Task: estimate the transition-state theory on rev-vdW-DF2//r2SCAN+rVV10 result for the reaction O-H* + AlMe2(OiPr) → O-AlMe(OiPr)* + CH4 (AlMe2(OiPr) = isopropoxodimethylaluminium) at a full inhibitor layer of acetic acid (bound by AcOH + OH* → C2H3O2* + H2O; 3.4 per nm²), less one molecule per cell, on a-SiO$_{2}$ slab with 4.1 surface OH per nm² (at a gas pressure of 10 Pa, in a 1.45 nm² simulation cell) (remark: not checked against measurements; one patch of a glass that a learned potential made; the slab has a lower form; with estimated vibrations).
Answer: log10 of the forward rate constant from the adsorbed state (s⁻¹) at 250 °C 5.2

Q: What does transition-state theory on rev-vdW-DF2//r2SCAN+rVV10 give for the reaction [C2H3O2]* + Mo(NtBu)2(NMe2)2 → NMe2* + [C2H3O2]Mo(NtBu)2(NMe2) (Mo(NtBu)2(NMe2)2 = bis(tert-butylimido)bis(dimethylamido)molybdenum) at a full inhibitor layer of acetic acid (bound by AcOH + NH2* → C2H3O2* + NH3; 4.3 per nm²), less one molecule per cell, on non-crystalline Si$_{3}$N$_{4}$ with 4.3 surface NH$_{2}$ and 4.3 surface NH per square nanometer (at a gas pressure of 10 Pa, in a 1.16 nm² simulation cell) (remark: not checked against measurements; an unconfirmed saddle; its edge-sharing tetrahedra may be unusually reactive; one patch of a glass that a learned potential made; the slab has a lower form; with estimated vibrations)?
A: The log10 of the forward rate constant from the adsorbed state (s⁻¹) at 250 °C is -14.5.

Task: estimate the transition-state theory on optB88-vdW//r2SCAN+rVV10 result for the reaction O-H* + MoCl5 → O-MoCl4* + HCl at a full inhibitor layer of benzenethiol (bound by PhSH + OH* → C6H5S* + H2O; 2.7 per nm²), less one molecule per cell, on amorphous Al2O3 with 7.2 OH per nm² (1.11 nm² cell, gas at 10 Pa) (remark: not checked against measurements; one patch of a glass that a learned potential made; the slab has a lower form; with estimated vibrations).
Answer: log10 of the forward rate constant from the adsorbed state (s⁻¹) at 400 °C 2.2

Task: estimate the transition-state theory on rev-vdW-DF2//r2SCAN+rVV10 result for the reaction SiMe2(nOct)(NMe2) → SiC11H26N* + CH3* (SiMe2(nOct)(NMe2) = (dimethylamino)dimethyl(octyl)silane) on bare W(110) (1.48 nm² cell, gas at 10 Pa) (remark: this method missed its lab check on sticking probabilities; crowded by its periodic images; with estimated vibrations).
Answer: log10 of the forward rate constant from the adsorbed state (s⁻¹) at 250 °C 5.8

Task: estimate the transition-state theory on optB88-vdW//r2SCAN+rVV10 result for the reaction [C5H13O2Si]* + Ru(EtCp)2 → EtCp* + [C5H13O2Si]Ru(EtCp)* (Ru(EtCp)2 = bis(ethylcyclopentadienyl)ruthenium) at a full inhibitor layer of trimethoxy(propyl)silane (bound by Si(nPr)(OMe)3 + H* → SiC5H13O2* + CH4O; 2.5 per nm²) on a-HfO$_{2}$ slab with 6.7 surface OH per nm² (at a gas pressure of 10 Pa, in a 1.19 nm² simulation cell) (remark: not checked against measurements; from a constrained structure, not a true saddle; one patch of a glass that a learned potential made; with estimated vibrations).
Answer: log10 of the forward rate constant from the adsorbed state (s⁻¹) at 250 °C -35.7